| Crystal | Space group | System | Theory | Vacuum work function [eV] |
|---|---|---|---|---|
| CaCo3Si2 | P6/mmm | (10-10) surface, ending in CaCo over Si | DFT (r2SCAN) | 3.54 |